{"formula": "ScPd8In2 intermetallic", "sg": "C2/m, no. 12", "xc": "r2SCAN", "average interband ε₂ between 800 and 2500 nm": 43}
{"formula": "Hf6 P1 Si2", "sg": "P-62m, no. 189", "xc": "r2SCAN", "average interband ε₂ between 800 and 2500 nm": 35}
{"formula": "Ta3Cr8In intermetallic", "sg": "P3m1, no. 156", "xc": "r2SCAN", "average interband ε₂ between 800 and 2500 nm": 53}
{"formula": "Y3Ni4Si4 (yttrium nickel silicide)", "sg": "Immm, no. 71", "xc": "r2SCAN", "average interband ε₂ between 800 and 2500 nm": 22}
{"formula": "ScRh4Sn3 intermetallic", "sg": "I4/mmm, no. 139", "xc": "r2SCAN", "average interband ε₂ between 800 and 2500 nm": 38}
{"formula": "Y2WRu5B2 (yttrium tungsten ruthenium boride)", "sg": "P4/mbm, no. 127", "xc": "r2SCAN", "average interband ε₂ between 800 and 2500 nm": 26}
{"formula": "Sc2GaAl2 intermetallic", "sg": "Amm2, no. 38", "xc": "r2SCAN", "average interband ε₂ between 800 and 2500 nm": 29}
{"formula": "Au1 C2 Sb1 Y4", "sg": "P-6m2, no. 187", "xc": "r2SCAN", "average interband ε₂ between 800 and 2500 nm": 15}
{"formula": "Bi2InSe4 (bismuth indium selenide)", "sg": "R-3m, no. 166", "xc": "r2SCAN+rVV10", "average interband ε₂ between 800 and 2500 nm": 11}
{"formula": "ordered RhSb0.75As0.25", "sg": "Pm, no. 6", "xc": "r2SCAN", "average interband ε₂ between 800 and 2500 nm": 25}
{"formula": "ScFeRuSi2", "sg": "I-4m2", "xc": "r2SCAN", "average interband ε₂ between 800 and 2500 nm": 39}
{"formula": "CaAlSi (calcium aluminum silicide)", "sg": "P6_3/mmc, no. 194", "xc": "r2SCAN", "average interband ε₂ between 800 and 2500 nm": 16}
{"formula": "VFe2Ir intermetallic", "sg": "P4/mmm, no. 123", "xc": "r2SCAN", "average interband ε₂ between 800 and 2500 nm": 30}
{"formula": "DyPt2Si (dysprosium platinum silicide)", "sg": "Pnma, no. 62", "xc": "r2SCAN", "average interband ε₂ between 800 and 2500 nm": 25}
{"formula": "SrAuSn intermetallic", "sg": "C2/m, no. 12", "xc": "r2SCAN", "average interband ε₂ between 800 and 2500 nm": 20}
{"formula": "LaCo", "sg": "R-3m", "xc": "r2SCAN+rVV10", "average interband ε₂ between 800 and 2500 nm": 28}